{"compound": "Nb3Au", "space_group": "P4/mmm", "system": "(110) surface, 7.1 Å film", "method": "r2SCAN", "E_vac − EF [eV]": 4.41}
{"compound": "(100)-oriented Mg2B surface", "space_group": "C2/m, no. 12", "system": "10.8 Å film", "method": "optB86b-vdW", "E_vac − EF [eV]": 3.64}
{"compound": "ReMoTiS6", "system": "neutral Mo-on-S antisite (next to 1 Re and 2 Ti) in a sheet, 27-atom cell", "method": "optB88-vdW", "remark": "doubtful", "E_vac − EF [eV]": 4.98}
{"compound": "RhPd", "space_group": "P-3m1", "system": "(10-10) surface, 9.4 Å film", "method": "r2SCAN", "E_vac − EF [eV]": 5.07}
{"compound": "La4Bi2AsN2", "space_group": "C2/m", "system": "(010) surface, 6.2 Å film", "method": "PBEsol", "E_vac − EF [eV]": 2.79}
{"compound": "(010)-oriented GaAu5Sc6 surface", "space_group": "Cmmm, no. 65", "system": "7.1 Å film", "method": "PBEsol", "E_vac − EF [eV]": 3.78}
{"compound": "(001)-oriented ZnBa4O surface", "space_group": "Cmcm, no. 63", "system": "10.7 Å film", "method": "PBEsol", "E_vac − EF [eV]": 2.29}
{"compound": "IrAl3", "space_group": "P42/mnm", "system": "(100) surface, 9.8 Å film", "method": "r2SCAN", "E_vac − EF [eV]": 4.54}
{"compound": "rutile MoO2", "space_group": "P42/mnm", "system": "(110) surface, 10.4 Å film", "experiment": "MoO2 (P21/c): work function 5.9 eV (photoemission spectroscopy)", "method": "HISS", "E_vac − EF [eV]": 5.60}
{"compound": "(001)-oriented MoTa2Ge2Si4 surface", "space_group": "C2, no. 5", "system": "13.2 Å film", "method": "HSE06", "E_vac − EF [eV]": 4.19}
{"compound": "(10-11)-oriented Ga2Fe3 surface", "space_group": "R-3m, no. 166", "system": "13.5 Å film", "method": "HSE06", "remark": "doubtful", "E_vac − EF [eV]": 4.13}
{"compound": "(110)-oriented Ag4PdCa5 surface", "space_group": "P4/mmm, no. 123", "system": "10.2 Å film", "method": "r2SCAN", "E_vac − EF [eV]": 2.76}
{"compound": "(001)-oriented Co4ZrP2 surface", "space_group": "P4_2/mnm, no. 136", "system": "5.2 Å film", "method": "r2SCAN", "remark": "doubtful", "E_vac − EF [eV]": 4.23}
{"compound": "(101)-oriented Sn2Rh surface", "space_group": "I4/mcm, no. 140", "system": "4.2 Å film", "method": "HSE06", "E_vac − EF [eV]": 4.68}
{"compound": "(001)-oriented InTi8 surface", "space_group": "I4/mmm, no. 139", "system": "3.9 Å film", "method": "r²SCAN+rVV10", "E_vac − EF [eV]": 3.79}
{"compound": "(001)-oriented PtCo surface", "space_group": "P4/nmm, no. 129", "system": "14.4 Å film", "method": "HSE06", "E_vac − EF [eV]": 5.28}
{"compound": "(110)-oriented IrMnTiGe surface", "space_group": "F-43m, no. 216", "system": "6.3 Å film", "method": "r2SCAN", "remark": "doubtful", "E_vac − EF [eV]": 4.42}
{"compound": "(100)-oriented orthorhombic copper germanide surface", "system": "8.3 Å film", "experiment": "Cu3Ge (ε1 (orthorhombic), Pmmn): work function 4.47 eV (film, epitaxial on c-plane sapphire, twinned, average over surface, KPFM)", "method": "PBEsol", "E_vac − EF [eV]": 4.80}
{"compound": "WTa4C5", "system": "film, in (100) orientation,, about 14 Å thick ({211} on the underlying cubic axes)", "method": "r2SCAN", "E_vac − EF [eV]": 4.25}
{"compound": "Rh5Ni4", "space_group": "I4/mmm", "system": "(101) surface, 13.2 Å film", "method": "r²SCAN+rVV10", "E_vac − EF [eV]": 4.80}
{"compound": "(11-20)-oriented Mo3V2Nb4 surface", "space_group": "P-3m1, no. 164", "system": "6.7 Å film", "method": "HSE06", "E_vac − EF [eV]": 4.76}
{"compound": "Ta5Te2", "space_group": "I4/mmm, no. 139", "system": "two-dimensional (2D) nanosheet, 1 layer", "method": "HSE12s", "remark": "doubtful", "E_vac − EF [eV]": 3.90}
{"compound": "(11-20)-oriented In6Ni3Pd surface", "space_group": "P3m1, no. 156", "system": "6.6 Å film", "method": "r2SCAN", "E_vac − EF [eV]": 4.41}
{"compound": "BaCu2Al", "space_group": "P63/mmc", "system": "(10-10) surface, 7.4 Å film", "method": "HSEsol", "E_vac − EF [eV]": 3.03}